Simulation summary

Crystal & Symmetry & System & Functional & Remark & Result \\
\hline
CNH2(ads) → NH2(ads) + C(ads) on HfSi(210) with Si termination, indexed with axes b < c < a & - & - & rev-vdW-DF2 & not checked against measurements; the surface itself rearranges & reaction energy (each species adsorbed separately) 0.05 eV \\
cubic yttrium sesquioxide & - & O–Hf defect pair (O_i–Hf_Y), charge -1, C1 symmetry, local vibrational mode: the highest of 3, mainly a stretch of Hf-O & r2SCAN meta-GGA & its lab check passed, but had no case like this & isotope shift of the harmonic wavenumber (¹⁸O in place of ¹⁶O at the defect's O) -12.2 cm-1 \\
hexagonal Ti (titanium) & #194 & Ir_i diffusion & PBEsol on r2SCAN geometries & the same calculation in r2SCAN missed its lab check & energy of the highest saddle above the substitutional guest 1.82 eV \\
monoclinic YAl3N4 & #8 & Sr on the Y site (Sr_Y), ordered alloy, at the chemical-potential limit that minimizes the defect formation energy, μ_Sr = -0.75 eV and μ_Y = -2.89 eV referenced to the elements & r2SCAN with HSE06 band edges + a polaron self-interaction correction & the host itself is unstable; the chemical potentials are unsure; not checked against measurements & formation energy with Fermi level at valence band top (charge 0) 2.43 eV \\
cleavage of acac* into CH3CCHC(CH3)O* and O* on Co/Si-terminated CoSi2(110) & - & acac: acetylacetonate & rev-vdW-DF2 & not checked against measurements & reaction energy (each species adsorbed separately) -1.22 eV \\
clean β-Si3N4(10-10) surface & - & O atom (in C5H7O2; bonded to C, and to Si of the surface; one of 2 alike) of reacted acetylacetone (enol) (split into C5H7O2 (on Si) and H (on N)), coverage 0.76 × 10¹⁴ cm⁻² & r2SCAN ΔSCF on r2SCAN+rVV10 geometries & its lab check passed, but had no case like this; other products may be lower; less sure, as electrons probably drifted into a level that the hole pulls down & core-level O 1s binding energy (from the vacuum level of the adsorbate-free surface, calibrated to one measured line) 539.08 eV \\
amorphous Al2O3 on amorphous InGaZn4O7 & - & Zn on Al's site (charge -1; 5.2 Å into the amorphous Al2O3 from the interface; nearest its centre are Zn at 0.0 Å, O at 1.9 Å and O at 1.9 Å) in a stack & PBEsol on HSE06 geometries & atoms' shifts narrowly missed their lab check; one small model of the interface & initial-state O 1s binding-energy shift caused by the defect (one atom 3.5 Å from the defect's centre, the lower in value of 2 sorts there) -0.38 eV; initial-state O 1s binding-energy shift caused by the defect (one atom 3.5 Å from the defect's centre, the higher in value of 2 sorts there) -0.26 eV \\
am-Ga2O3 & - & O atom (bonded to 3 Ga at 1.87 to 1.92 Å) (the lower in coupling of 2 such), no defects, quench #8 & HSE06 on r2SCAN geometries & such values missed their lab check; a learned potential made the glass & quadrupole coupling C_Q of ¹⁷O 4.14 MHz \\
amorphous ternary oxide containing gallium and zinc in a mole ratio of 5 to 1 & - & Zn atom (bonded to 4 O at 2.00 to 2.03 Å), no defects, quench #8 & HSE06 on r2SCAN geometries & such values missed their lab check; a learned potential made the glass & quadrupole coupling C_Q of ⁶⁷Zn 22.8 MHz \\
W diffusion along the coincidence interface of Ru(0001) with Al-terminated α-Al2O3(0001) & - & matched at 3:1 surface cells, rotated by 30°, Al2O3 strained by -1.6% and -1.6% & RPBE & the same calculation in r2SCAN missed its lab check; an idealized interface; not relaxed in its magnetic state; the cell's two interfaces act on each other across the thin layer & activation energy including any defect formation (along [2-1-10]) 3.02 eV; activation energy including any defect formation (along [01-10]) 3.02 eV \\
protolytic cleavage of a ligand from TiI4 by CH3C(O)OH yielding Ti(CH3C(O)O)I3 and HI in the gas phase & - & - & transition-state theory with Eckart tunneling on PBE0-D3(BJ)//ωB97X-D3(BJ) & the same calculation in ωB97M-V missed its lab check on rates & log10 of the rate constant in cm³ molecule⁻¹ s⁻¹ (100 °C, high-pressure limit) -16.7; log10 of the rate constant in cm³ molecule⁻¹ s⁻¹ (200 °C, high-pressure limit) -16.1; log10 of the rate constant in cm³ molecule⁻¹ s⁻¹ (300 °C, high-pressure limit) -15.8; log10 of the rate constant in cm³ molecule⁻¹ s⁻¹ (400 °C, high-pressure limit) -15.5 \\
C2H5* → CH3CH* + H* on η2-CuAl(001) (Al/Cu-terminated, axis convention b < c < a) & - & - & r2SCAN+rVV10//rev-vdW-DF2 & not checked against measurements & reaction energy (each species adsorbed separately) 0.73 eV \\